Simulation summary

Within r2SCAN, Mn at the Rh/SiO2 coincidence phase boundary, (111) plane of Rh against the O-terminated (0001) plane of α-quartz SiO2 (energetically preferred site, 0.81 nm² of interface per solute atom, 13:4 surface cells matched at 13.9°, mismatch strain of -1.5% and -1.5% taken up by SiO2) (remark: an idealized interface, with no sites tried inside the SiO2) is found to have a shortest Mn-O distance from the solute of 1.94 Å, a shortest Mn-Rh distance from the solute of 2.68 Å, a Bader charge of the Mn solute of 1.22 e, a Hirshfeld magnetic moment of the Mn solute of 3.83 μB and a Voronoi volume of the Mn solute of 13.1 Å³. Within transition-state theory on optB88-vdW//r²SCAN+rVV10, bis(dimethylamino)dimethylsilane adsorbed on amorphous WO3 surface bearing 4.1 OH groups per square nanometer, a model of the native oxide on W metal (in-plane cell area 1.46 nm²) (remark: not checked against measurements; one patch of a glass that a learned potential made) is found to have a Arrhenius activation energy of molecular desorption (250 °C) of 1.22 eV, a log10 of the rate constant of molecular desorption in s⁻¹ (150 °C) of 6.6, a log10 of the rate constant of molecular desorption in s⁻¹ (250 °C) of 9.4, a log10 of the rate constant of molecular desorption in s⁻¹ (350 °C) of 11.3 and a log10 of the rate constant of molecular desorption in s⁻¹ (450 °C) of 12.6. Within optB88-vdW//rev-vdW-DF2, HCHO(a) → HCO(a) + H(a) on the Si-terminated (111) face of CoSi2 (remark: the same calculation in rev-vdW-DF2 missed its lab check) is found to have an activation barrier from the adsorbed reactant of 0.76 eV and an energy of the transition state relative to the gas-phase reactant of -0.47 eV. the aqueous conversion of [In(C8H5O4)(OH)(H2O)4]⁺ (octahedral, singlet, ligand bound by 1 carboxyl O, protonated at carboxyl O) to [In(C8H5O4)(OH)(H2O)3]⁺ (octahedral, singlet, ligand bound by 2 carboxyl O, protonated at carboxyl O) (balanced by liquid water; ligand, in any protonation state: phthalate) was studied in r²SCAN-D4/SMD//B3LYP-D4 with no outer waters (remark: not checked against measurements), where its standard Gibbs energy change at 25 °C equals 1.0 kJ/mol. Within PBE0-D3(BJ)//ωB97X-D3(BJ), the gas-phase dissociative electron attachment e⁻ + GeEt2Cl2 → GeEt2Cl + Cl⁻ (remark: not checked against measurements) is found to have a thermochemical threshold energy at 0 K of 0.74 eV. Within RPBE at r²SCAN's lattice, the complex formed by an aluminum vacancy defect and hydrogen in an interstitial position (v_Al–H_i) in α-Al2O3 (charge -2, C1 symmetry, local vibrational mode: the 2nd highest of 3, a bend or wag of H across its bond to O) is found to have a harmonic wavenumber of 1049 cm-1. SiI4 bound to the silicon-terminated (10-11) face of hexagonal-phase MoSi2 was studied in optB88-vdW//rev-vdW-DF2 (remark: the same calculation in rev-vdW-DF2 missed its lab check), where its adsorption energy (negative if bound) equals -0.88 eV and its formation energy (against HI(g), SiH4(g) and H2(g)) equals -3.61 eV. Within LDA, Pca21-phase HfO2 with aluminum on 6.25% of its cation sites, 1.56% of its O sites vacant to compensate and a further 1.56% vacant without compensation (zero external stress, single Hf30Al2O62 SQS cell, concerted ferroelectric switching via tetragonal geometry) (remark: not checked against measurements; the tetragonal structure is distorted) is found to have a switching barrier of 80.7 meV per formula unit, an energy of the reversed state relative to the start, with the dopants left in place of 56.7 meV per formula unit and a spontaneous polarization (half the charge switched along c) of 54.7 μC/cm². Within PBE0-D3(BJ)/SMD//B3LYP-D4, the aqueous cleavage of the Si-Ge bond of Si(OSiH3)3-GeH3 (a cluster model of SiGe under its native oxide) by HF (associative attack at 1 molar etchant, with 3 more water molecules included explicitly) (remark: this method missed its lab check; ωB97M-V's barriers for Ge and SiGe are far above those from measured etch rates) is found to have a Gibbs energy barrier at 25 °C (largest rise from the reactants or any minimum reached first) of 83.2 kJ/mol and a log10 of the Eyring rate per bond in s⁻¹ (25 °C, 1 mol/L of etchant) of -1.8. the NH adlayer on the Si-terminated Mo5Si3(110) surface (slab cell with a surface area of 1.01 nm²) was studied in optB88-vdW//rev-vdW-DF2 (remark: not checked against measurements; the surface itself rearranges; at best metastable in rev-vdW-DF2), where its mean formation energy per adsorbate (19.9 per nm², against NH3(g) and H2(g)) equals 0.07 eV. cleavage of adsorbed cyclo[CH(SiI)CHCHCHCH] into adsorbed cyclopentadienyl and adsorbed SiI on the mixed Co/Si-terminated CoSi(100) surface was studied in harmonic transition-state theory on rev-vdW-DF2 (remark: this method missed its lab check on barriers), where its log10 of the forward rate constant in s⁻¹ (200 °C) equals 5.1, its log10 of the forward rate constant in s⁻¹ (300 °C) equals 6.8, its log10 of the forward rate constant in s⁻¹ (400 °C) equals 7.9 and its log10 of the backward rate constant in s⁻¹ (300 °C, per site at unit coverages) equals 6.9. the cleavage of the Sc–O bond by aqueous OH⁻ in the Sc(OH)F(H2O)-OSc(OH)2(H2O) cluster model of Sc2O3 (explicit solvation by 3 extra waters, 1 molar etchant, hydrolytic mechanism) was studied in ωB97M-V/C-PCM//B3LYP-D4 (remark: this method missed its lab check; the metal has fewer neighbors than in many solids, so may react far more easily than its film; the metal may hold too few waters; ωB97M-V's barriers on metals are below measured ones; forms with a further bridge, which can be much lower, were left out), where its Gibbs energy barrier at 25 °C (largest rise from the reactants or any minimum reached first) equals 48.4 kJ/mol and its log10 of the Eyring rate per bond in s⁻¹ (25 °C, 1 mol/L of etchant) equals 4.3. the gas-phase dissociative electron attachment e⁻ + AsH2(SMe) → AsH(SMe)⁻ + H was studied in ωB97M-V//ωB97X-D3(BJ) (remark: not checked against measurements), where its thermochemical threshold energy at 0 K equals 1.50 eV. An In atom (bonded to 5 O; to 6 O without the defect; 2.34 Å from the defect) at an O vacancy (charge 0; the missing O was bonded to 2 In and 2 Zn; nearest metals In at 1.5 Å, Zn at 2.3 Å, In at 2.3 Å, Zn at 3.3 Å and Ga at 3.4 Å) in underdense amorphous InGaZnO4 of density 5.24 g/cm³ was studied in LAK on r²SCAN geometries (remark: such values missed their lab check, which had only other elements; a learned potential made the glass), where its quadrupole coupling C_Q of ¹¹⁵In equals -127 MHz. CHNH2 on Si-terminated tetragonal WSi2(112) was studied in optB88-vdW//rev-vdW-DF2 (remark: the same calculation in rev-vdW-DF2 missed its lab check; the surface itself rearranges), where its formation energy (against CH4(g), NH3(g) and H2(g)) equals 1.11 eV. The etch step CCl4(g) → CCl3 (near the surface, with no covalent bond to it) + Cl (on 1 Al) (CCl4 breaking its C-Cl bond) on bare Al(111) surface (1.10 nm² slab cell) was studied in rev-vdW-DF2//r²SCAN+rVV10 (remark: not checked against measurements), where its adsorption energy before reaction (negative if bound) equals -0.37 eV. The reaction [C4H10O3P]H* + Ru(EtCp)2 → [C4H10O3P]Ru(EtCp)* + EtCpH (Ru(EtCp)2 = bis(ethylcyclopentadienyl)ruthenium) at a full inhibitor layer of butylphosphonic acid (bound by BuPO3H2 + OH* → PC4H10O3* + H2O; 4.5 per nm²), less one molecule per cell, on hydroxylated ZrO2(-111) in the monoclinic phase, with 4.5 bridging OH/nm² (lateral cell area 1.33 nm², under 10 Pa of gas) was studied in transition-state theory on ωB97M-V//r²SCAN+rVV10 (remark: not checked against measurements; from a constrained structure, not a true saddle; the reference layer relaxed to a lower form; with estimated vibrations), where its log10 of the net rate per site in s⁻¹, ignoring competing reactions (150 °C) equals -28.8, its log10 of the net rate per site in s⁻¹, ignoring competing reactions (250 °C) equals -23.7 and its log10 of the net rate per site in s⁻¹, ignoring competing reactions (350 °C) equals -20.2. a regular Zn-O bond near the interface of amorphous Al2O3 on amorphous InGaZn4O7 (0.1 Å into the amorphous InGaZn4O7 from interface 2, total charge 0, reaction: Zn-O + H2O → Zn-OH + H-O) was studied in r2SCAN (remark: one path at one site in one model; the bonds that change differ from those named; an end point may not be fully relaxed; not checked against measurements), where its energy of the initial state relative to the neutral site alone and H2O in the gas equals 0.14 eV. Within rev-vdW-DF2, Cp adsorbed on Si-terminated TiSi(210) (axes b < c < a) is found to have a shortest bond from adsorbate C to surface Ti of 2.38 Å and a longest C-C bond length within the adsorbate of 1.43 Å. Mg-Zr co-doped wurtzite GaN with 8.33% Mg and 8.33% Zr on the cation sites ((0001) epitaxial film, +2% biaxial strain, alloy modeled by one Ga40Mg4Zr4N48 SQS) was studied in PBEsol (remark: the same calculation in r2SCAN+rVV10 missed its lab check), where its optical permittivity perpendicular to c equals 6.26 and its optical permittivity along c equals 6.39. Within r2SCAN, interstitial Mg in amorphous Ru37Ta37N26 (largest interstitial voids as initial sites, relaxed, arithmetic mean over sites) (remark: this method missed its lab check; a learned potential made the glass; single hops understate the barrier to diffusion) is found to have a barrier of the easiest single hop of 1.77 eV and a solution energy at the easiest hop's saddle (against bulk Mg) of 2.23 eV. O vacancy with added S near the amorphous Al2O3/amorphous InGaZnO4 interface (0.6 Å deep in a-Al2O3, measured from interface 1) was studied in HSE06 (remark: one site in one model; a lower structure may be missing; includes a wider rearrangement of the stack; its depth differs with its charge; not checked against measurements), where its passivation reaction energy (negative if exothermic) exchanging atoms with orthorhombic S8 (Fermi level at mid-gap of amorphous InGaZnO4) equals 1.09 eV and its passivation reaction energy (negative if exothermic) from H2S, releasing H2 (Fermi level at mid-gap of amorphous InGaZnO4) equals 1.51 eV. Al-doped rutile TiO2 with 1 Al replacing Ti and 1 interstitial H per 8 formula units (most energetically favorable configuration examined, (001) film with -2% biaxial misfit strain, symmetry P1) was studied in LDA (remark: not checked against measurements), where its strain energy relative to the stress-free cell equals 27.5 meV per formula unit and its mean in-plane stress (positive if tensile) equals -7.6 GPa. Within r²SCAN+rVV10, the reaction MoCl5 → MoCl4* + Cl* at a full inhibitor layer of 1,3-dimethylimidazol-2-ylidene (bound by IMe → C5H7N2* + ½ H2; 3.4 per nm²) on bare W(110) surface (in-plane cell area 1.48 nm²) (remark: not checked against measurements; the inhibitors move aside, over an unknown barrier) is found to have a reaction energy (from the separated reactants to the adsorbed products) of -3.58 eV.